First-principles data

KZnAs (P63/mmc), (11-24) face, KZnAs termination above KZnAs, from the bulk band edges | r2SCAN+rVV10 | electron affinity (EA): 2.68 eV
LaNiZn (P-62m), (10-10) face, Zn termination above LaNiZn | r2SCAN | workfunction: 3.62 eV
4H-silicon carbide, oxygen–sulfur defect pair (O_C–S_C) | HSE06 (remark: O_C–S_C(+4) may not be converged) | (2+/4+) transition level above the valence band: 0.78 eV | (2+/4+) transition level below the conduction band: 2.36 eV
CaTiTeO6 (P312), hydrogen interstitial (H_i) | r2SCAN with HSE06 band edges | number of unpaired electrons (q = +1): 0.00 | number of unpaired electrons (q = 0): 1 | number of unpaired electrons (q = -1): 0.00
MgZnO2 (P3m1), thulium-for-zinc substitution (Tm_Zn) | HSE06 (remark: 4f levels left out) | (0/+) donor level above the valence band: 3.46 eV | (0/+) donor level below the conduction band: 0.08 eV
vanadium(V) oxide (V2O5) (C2/m), molybdenum-for-vanadium substitution (Mo_V) | HSE06 (remark: further charges may be stable) | (0/+) donor level above the valence band: 2.29 eV | (0/+) donor level below the conduction band: 0.85 eV
barium tetratitanate (BaTi4O9) (Pmmn), titanium interstitial (Ti_i) | HSE06 (remark: further charges may be stable) | spectral width of the emission at T = 300 K (h⁺ capture, initial q = +3): 0.69 eV
LaYxIn1−xO3 (x = 0.625) (Pnma), randomly mixed alloy | r2SCAN | alloy formation energy relative to the end members: 4.5 meV atom⁻¹ | solid-solution interaction parameter W: 0.097 eV per shared site | crystal density: 6.40 g/cc | V/V_Vegard − 1: 0.0 %
yttrium scandate (YScO3) (Ibca), (101) face, ScO2 termination above O, from the bulk band edges | HSE06 | electron affinity (EA): 0.30 eV
BiRuSe (P21/c), hydrogen interstitial (H_i) | HSE06 | (0/+) donor level above the valence band: 0.94 eV | (0/+) donor level below the conduction band: 0.00 eV
YZnAsO (P4/nmm), carbon-for-arsenic substitution (C_As), in the growth environment that most promotes this defect | r2SCAN with HSE06 band edges | defect formation energy ΔHD,q (q = 0, EF = EV): 3.48 eV | defect formation energy ΔHD,q (q = -1, EF = EV): 3.48 eV
YIrAl (Pnma), (100) face, Y termination above Al | r2SCAN | displacement of surface yttrium atoms away from the middle of the slab: -0.16 Å
c-silicon, platinum–sodium defect pair (Pt_Si–Na_i) | HSE06 | spin magnetic moment in the +2 charge state: 1 Bohr magnetons
wurtzite zinc oxide, lithium–vacancy defect pair (Li_Zn–V_O) | HSE06 (remark: Li_Zn probably holds its hole too weakly here) | Eb (positive = bound) for (Li_Zn–V_O)^+ from Li_Zn^- + V_O^2+: 1.39 eV | Eb (positive = bound) for (Li_Zn–V_O)^- from Li_Zn^- + V_O^0: 0.21 eV
beta-gallium selenide (P63/mmc), iodine-for-selenium substitution (I_Se) | r2SCAN+rVV10 with HSE06 band edges | spectral width of the emission at T = 300 K (h⁺ capture, initial q = 0): 0.46 eV
ilmenite-type magnesium metagermanate (R-3), magnesium vacancy (V_Mg) | HSE06 (remark: further charges may be stable) | (+/2+) double donor level above the valence band: 1.30 eV | (+/2+) double donor level below the conduction band: 4.64 eV | (0/+) donor level above the valence band: 1.43 eV | (0/+) donor level below the conduction band: 4.51 eV | (−/0) acceptor level above the valence band: 1.64 eV | (−/0) acceptor level below the conduction band: 4.30 eV
monoclinic HfO2 (P21/c), Mg on Hf's site next to Zr on Hf's site | r2SCAN | Eb (positive = bound) for (Mg_Hf–Zr_Hf)^0 from Mg_Hf^0 + Zr_Hf^0: 0.03 eV | Eb (positive = bound) for (Mg_Hf–Zr_Hf)^2- from Mg_Hf^2- + Zr_Hf^0: 0.06 eV
WC-type tantalum nitride, Al at infinite dilution | r2SCAN (remark: it replaces Ta; with a chemical potential of -1.59 eV for the replaced atom) | solution enthalpy referenced to the pure solute element: 1.26 eV
Al2Si2O7 (C2/c), hydrogen interstitial (H_i) | r2SCAN with HSE06 band edges | (−/+) transition level above the valence band: 4.99 eV | (−/+) transition level below the conduction band: 2.20 eV
Gd2Re3B6 (C2/c), (001) face, half a layer of Re termination above Gd | r2SCAN | workfunction: 3.32 eV
monoclinic gallium(III) oxide, carbon–hafnium defect pair (C_O–Hf_Ga) | HSE06 (remark: the host may rearrange around C_O–Hf_Ga(+3)) | metastable (3+/4+) transition level above the valence band: 1.87 eV | metastable (3+/4+) transition level below the conduction band: 2.31 eV
molybdenum mononitride (MoN) (Pnma), (101) face, N termination above 2 Mo | r2SCAN | displacement of surface nitrogen atoms away from the middle of the slab: 0.05 Å
tilasite (CaMg(AsO4)F), chlorine-for-oxygen substitution (Cl_O), Wyckoff position 8f (0.18, 0.44, 0.92) | DD-RSH-CAM | (−/+) transition level above the valence band: 5.93 eV | (−/+) transition level below the conduction band: 2.91 eV
La2MgPd2 (P4/mbm), (100) face, Mg termination above Pd | r2SCAN | workfunction: 3.34 eV